According to HSE06, an O vacancy (charge +1; the missing O was bonded to 4 Zn; nearest metals Zn at 1.9 Å, Zn at 2.1 Å, Zn at 2.3 Å, Zn at 2.4 Å and Zn at 3.4 Å) in In-Zn-O in the amorphous phase (In:Zn at. ratio 1:3) (remark: not checked against measurements; a learned potential made the glass; the structure isn't a minimum in HSE06; it may ionize in a larger cell) has a relative energy E_rel (zero at the mean of the two neighboring charge states, positive for a never-stable form) of 0.57 eV.

At the HSE06 level, an O vacancy (charge +1; the missing O was bonded to 3 In and 1 Zn; nearest metals In at 2.1 Å, In at 2.5 Å, Zn at 2.6 Å, In at 2.9 Å and Zn at 3.4 Å) in In-Zn-O in the amorphous phase (In:Zn at. ratio 1:1) (remark: not checked against measurements; a learned potential made the glass; it may ionize in a larger cell) shows a relative energy E_rel (zero at the mean of the two neighboring charge states, positive for a never-stable form) of 0.70 eV.

According to HSE06, an O vacancy (charge +1; the missing O was bonded to 2 Ga and 2 Zn; nearest metals Ga at 1.8 Å, Zn at 1.9 Å, Ga at 2.4 Å, Zn at 2.4 Å and Ga at 3.5 Å) in amorphous multicomponent oxide with In, Ga and Zn cations in a mole ratio of 1:3:6 (remark: not checked against measurements; a learned potential made the glass) has a relative energy E_rel (zero at the mean of the two neighboring charge states, positive for a never-stable form) of 0.70 eV.

At the HSE06 level, an O vacancy (charge +1; the missing O was bonded to 2 In and 2 Zn; nearest metals Zn at 1.7 Å, In at 2.1 Å, In at 2.2 Å, Zn at 2.9 Å and Zn at 3.4 Å) in amorphous multicomponent oxide with In, Ga and Zn cations in a mole ratio of 5:1:3 (remark: not checked against measurements; a learned potential made the glass; the structure isn't a minimum in HSE06; it may ionize in a larger cell) shows a relative energy E_rel (zero at the mean of the two neighboring charge states, positive for a never-stable form) of 0.79 eV.

At the HSE06 level, an O vacancy (charge +1; the missing O was bonded to 3 Ga; nearest metals Ga at 1.5 Å, Ga at 2.4 Å, Ga at 2.7 Å, Ga at 2.8 Å and Ga at 3.1 Å) in In-Ga-O in the amorphous phase (In:Ga at. ratio 1:5) (remark: not checked against measurements; a learned potential made the glass; it may ionize in a larger cell) shows a relative energy E_rel (zero at the mean of the two neighboring charge states, positive for a never-stable form) of 0.60 eV.

According to HSE06, an O vacancy (charge +1; the missing O was bonded to 1 In and 3 Zn; nearest metals In at 1.8 Å, Zn at 2.2 Å, Zn at 2.4 Å, Zn at 2.5 Å and Ga at 3.5 Å) in a-InGaZnO4 (cooling rate 270 K/ps) (remark: not checked against measurements; a learned potential made the glass; it may ionize in a larger cell) has a relative energy E_rel (zero at the mean of the two neighboring charge states, positive for a never-stable form) of 1.22 eV.

At the HSE06 level, an O vacancy (charge +1; the missing O was bonded to 3 Ga; nearest metals Ga at 2.0 Å, Ga at 2.0 Å, Ga at 2.4 Å, In at 3.4 Å and Ga at 3.7 Å) in In-Ga-O in the amorphous phase (In:Ga at. ratio 1:1) (remark: not checked against measurements; a learned potential made the glass; it may ionize in a larger cell) shows a relative energy E_rel (zero at the mean of the two neighboring charge states, positive for a never-stable form) of 1.26 eV.

According to HSE06, an O vacancy (charge +1; the missing O was bonded to 2 Ga; nearest metals Ga at 1.7 Å, Ga at 1.9 Å, Ga at 3.0 Å, Ga at 3.5 Å and Ga at 3.6 Å) in amorphous form of Ga2O3 (remark: not checked against measurements; a learned potential made the glass) has a relative energy E_rel (zero at the mean of the two neighboring charge states, positive for a never-stable form) of 1.58 eV.

At the HSE06 level, an O vacancy (charge +1; the missing O was bonded to 2 Ga and 2 Zn; nearest metals Ga at 2.2 Å, Ga at 2.3 Å, Zn at 2.4 Å, Zn at 2.6 Å and Ga at 3.5 Å) in Ga-Zn-O in the amorphous phase (Ga:Zn at. ratio 2:1) (remark: not checked against measurements; a learned potential made the glass) shows a relative energy E_rel (zero at the mean of the two neighboring charge states, positive for a never-stable form) of 0.53 eV.

According to HSE06, an O vacancy holding one H (charge 0; as H on metal; the missing O was bonded to 2 Ga and 1 Zn; nearest metals Ga at 1.9 Å, Ga at 2.0 Å, Zn at 2.3 Å, Ga at 3.2 Å and Ga at 3.3 Å) in Ga-Zn-O in the amorphous phase (Ga:Zn at. ratio 5:1) (remark: not checked against measurements; a learned potential made the glass; it may ionize in a larger cell) has a relative energy E_rel (zero at the mean of the two neighboring charge states, positive for a never-stable form) of 0.86 eV.

According to HSE06, an O vacancy (charge +1; the missing O was bonded to 1 In, 1 Ga and 2 Zn; nearest metals Ga at 1.6 Å, In at 2.1 Å, Zn at 2.2 Å, Zn at 2.9 Å and Zn at 2.9 Å) in amorphous In-Ga-Zn oxide (In:Ga:Zn = 5:1:6) (remark: not checked against measurements; a learned potential made the glass; it may ionize in a larger cell) has a relative energy E_rel (zero at the mean of the two neighboring charge states, positive for a never-stable form) of 0.75 eV.

At the HSE06 level, an O vacancy (charge +1; the missing O was bonded to 2 In and 2 Zn; nearest metals Zn at 2.0 Å, In at 2.3 Å, Zn at 2.5 Å, In at 2.9 Å and Zn at 3.3 Å) in In-Zn-O in the amorphous phase (In:Zn at. ratio 1:5) (remark: not checked against measurements; a learned potential made the glass; it may ionize in a larger cell) shows a relative energy E_rel (zero at the mean of the two neighboring charge states, positive for a never-stable form) of 0.11 eV.

According to HSE06, an O vacancy (charge +1; the missing O was bonded to 3 In and 1 Zn; nearest metals In at 2.0 Å, Zn at 2.1 Å, In at 2.2 Å, In at 2.6 Å and Zn at 3.6 Å) in amorphous multicomponent oxide with In, Ga and Zn cations in a mole ratio of 2:1:2 (remark: not checked against measurements; a learned potential made the glass) has a relative energy E_rel (zero at the mean of the two neighboring charge states, positive for a never-stable form) of 0.99 eV.

At the HSE06 level, an O vacancy (charge +1; the missing O was bonded to 1 In, 1 Ga and 1 Zn; nearest metals In at 1.9 Å, Zn at 2.0 Å, Ga at 2.6 Å, Ga at 3.7 Å and Ga at 3.9 Å) in amorphous In-Ga-Zn oxide (In:Ga:Zn = 1:2:1) (remark: not checked against measurements; a learned potential made the glass) shows a relative energy E_rel (zero at the mean of the two neighboring charge states, positive for a never-stable form) of 0.22 eV.

At the HSE06 level, an O vacancy (charge +1; the missing O was bonded to 3 Ga; nearest metals Ga at 1.9 Å, Ga at 2.3 Å, Zn at 2.8 Å, Ga at 3.0 Å and Zn at 3.4 Å) in Ga-Zn-O in the amorphous phase (Ga:Zn at. ratio 1:1) (remark: not checked against measurements; a learned potential made the glass) shows a relative energy E_rel (zero at the mean of the two neighboring charge states, positive for a never-stable form) of 1.29 eV.

According to HSE06, an O vacancy (charge +1; the missing O was bonded to 1 In, 1 Ga and 1 Zn; nearest metals Zn at 2.1 Å, In at 2.4 Å, Ga at 2.4 Å, Ga at 2.6 Å and Zn at 3.2 Å) in amorphous In-Ga-Zn oxide (In:Ga:Zn = 3:2:1) (remark: not checked against measurements; a learned potential made the glass) has a relative energy E_rel (zero at the mean of the two neighboring charge states, positive for a never-stable form) of 1.59 eV.

According to HSE06, an O vacancy (charge +1; the missing O was bonded to 2 In and 2 Ga; nearest metals In at 2.0 Å, In at 2.4 Å, Ga at 2.4 Å, Ga at 2.7 Å and Zn at 3.1 Å) in amorphous multicomponent oxide with In, Ga and Zn cations in a mole ratio of 2:3:1 (remark: not checked against measurements; a learned potential made the glass; it may ionize in a larger cell) has a relative energy E_rel (zero at the mean of the two neighboring charge states, positive for a never-stable form) of 1.14 eV.

According to HSE06, an O vacancy (charge +1; the missing O was bonded to 1 Ga and 3 Zn; nearest metals Ga at 1.8 Å, Zn at 1.9 Å, Zn at 2.4 Å, Zn at 2.4 Å and Zn at 3.3 Å) in amorphous multicomponent oxide with In, Ga and Zn cations in a mole ratio of 2:1:3 (remark: not checked against measurements; a learned potential made the glass; it may ionize in a larger cell) has a relative energy E_rel (zero at the mean of the two neighboring charge states, positive for a never-stable form) of 0.97 eV.

According to HSE06, an O vacancy holding two H (charge +1; as one H on metal and a hydroxyl; the missing O was bonded to 2 Ga and 2 Zn; nearest metals Zn at 1.7 Å, Ga at 1.9 Å, Ga at 2.3 Å, Zn at 2.5 Å and Ga at 3.4 Å) in amorphous multicomponent oxide with In, Ga and Zn cations in a mole ratio of 1:3:2 (remark: not checked against measurements; a learned potential made the glass; it may ionize in a larger cell) has a relative energy E_rel (zero at the mean of the two neighboring charge states, positive for a never-stable form) of 1.38 eV.

At the HSE06 level, an O vacancy (charge +1; the missing O was bonded to 3 In and 1 Zn; nearest metals In at 2.0 Å, In at 2.3 Å, Zn at 2.4 Å, In at 2.4 Å and Zn at 3.2 Å) in amorphous In-Ga-Zn oxide (In:Ga:Zn = 4:1:1) (remark: not checked against measurements; a learned potential made the glass; it may ionize in a larger cell) shows a relative energy E_rel (zero at the mean of the two neighboring charge states, positive for a never-stable form) of 0.20 eV.

According to HSE06, an O vacancy holding one H (charge 0; as H on metal; the missing O was bonded to 1 Ga and 2 Zn; nearest metals Ga at 1.6 Å, Zn at 2.1 Å, Zn at 2.9 Å, Zn at 3.1 Å and Zn at 3.5 Å) in Ga-Zn-O in the amorphous phase (Ga:Zn at. ratio 1:5) (remark: not checked against measurements; a learned potential made the glass) has a relative energy E_rel (zero at the mean of the two neighboring charge states, positive for a never-stable form) of 0.76 eV.

At the HSE06 level, an O vacancy (charge +1; the missing O was bonded to 2 In and 1 Ga; nearest metals Ga at 1.8 Å, In at 2.1 Å, In at 2.7 Å, In at 2.9 Å and In at 3.7 Å) in In-Ga-O in the amorphous phase (In:Ga at. ratio 3:1) (remark: not checked against measurements; a learned potential made the glass) shows a relative energy E_rel (zero at the mean of the two neighboring charge states, positive for a never-stable form) of 1.01 eV.

At the HSE06 level, an O vacancy (charge +1; the missing O was bonded to 3 Ga; nearest metals Ga at 1.9 Å, Ga at 2.0 Å, Ga at 2.5 Å, In at 3.2 Å and Ga at 3.3 Å) in In-Ga-O in the amorphous phase (In:Ga at. ratio 1:2) (remark: not checked against measurements; a learned potential made the glass; it may ionize in a larger cell) shows a relative energy E_rel (zero at the mean of the two neighboring charge states, positive for a never-stable form) of 0.22 eV.

According to HSE06, an O vacancy (charge +1; the missing O was bonded to 2 Ga and 1 Zn; nearest metals Ga at 1.9 Å, Zn at 2.6 Å, Ga at 2.9 Å, Zn at 3.1 Å and Zn at 3.2 Å) in amorphous multicomponent oxide with In, Ga and Zn cations in a mole ratio of 1:1:2 (remark: not checked against measurements; a learned potential made the glass) has a relative energy E_rel (zero at the mean of the two neighboring charge states, positive for a never-stable form) of 0.50 eV.

According to HSE06, an O vacancy (charge +1; the missing O was bonded to 3 In and 2 Zn; nearest metals Zn at 1.8 Å, In at 2.2 Å, In at 2.4 Å, Zn at 2.5 Å and In at 2.7 Å) in In-Zn-O in the amorphous phase (In:Zn at. ratio 1:2) (remark: not checked against measurements; a learned potential made the glass; it may ionize in a larger cell) has a relative energy E_rel (zero at the mean of the two neighboring charge states, positive for a never-stable form) of 1.08 eV.

At the HSE06 level, an O vacancy (charge +1; the missing O was bonded to 1 Ga and 3 Zn; nearest metals Ga at 2.0 Å, Zn at 2.2 Å, Zn at 2.3 Å, Zn at 2.7 Å and Zn at 3.3 Å) in Ga-Zn-O in the amorphous phase (Ga:Zn at. ratio 1:2) (remark: not checked against measurements; a learned potential made the glass) shows a relative energy E_rel (zero at the mean of the two neighboring charge states, positive for a never-stable form) of 0.68 eV.

At the HSE06 level, an O vacancy (charge +1; the missing O was bonded to 4 In; nearest metals In at 2.1 Å, In at 2.2 Å, In at 2.6 Å, In at 2.6 Å and In at 3.7 Å) in amorphous In-Ga-Zn oxide (In:Ga:Zn = 3:1:1) (remark: not checked against measurements; a learned potential made the glass; the structure isn't a minimum in HSE06; it may ionize in a larger cell) shows a relative energy E_rel (zero at the mean of the two neighboring charge states, positive for a never-stable form) of 0.66 eV.